1. Bi2PrO4Br in No. 123, neutral O_i, 32-atom supercell: PBEsol density of states within about 0.4 eV of the Fermi level 0.751 states/eV per atom, spin polarisation near the Fermi level 93.15 %, largest spin moment on one atom 1.643 μB
2. Ti2InN in P63/mmc, B substituting for N, 1 in 8: r²SCAN density of states within about 0.4 eV of the Fermi level 0.499 states/eV per atom
3. W2N3 in No. 8, Sn_W (site 1 of 3), substitution level 1/12: BEEF-vdW density of states within about 0.4 eV of the Fermi level 0.200 states/eV per atom
4. Ba2Pd4SbBi3 in C222: HSE06 density of states within about 0.4 eV of the Fermi level 0.437 states/eV per atom
5. Al5Co in No. 140: HLE17 density of states within about 0.4 eV of the Fermi level 0.338 states/eV per atom
6. Y4Se3S in No. 221, neutral V_S, 32-atom supercell: MS1 density of states within about 0.4 eV of the Fermi level 0.486 states/eV per atom
7. LaI2 in No. 8: optB88-vdW density of states within about 0.4 eV of the Fermi level 0.842 states/eV per atom
8. Ga4AgAu3Ba2 in No. 115, neutral V_Ba, 30-atom supercell: r²SCAN density of states within about 0.4 eV of the Fermi level 0.498 states/eV per atom